Simulation summary

compound	space group	case	theory	remark	lowest zone-center optical phonon frequency (negative if imaginary) [cm^-1]
Ba2InO6Ru	Fm-3m, #225	biaxial ε∥ = +0.5%, (111) plane	HSE06 hybrid DFT	not the ground state	66.11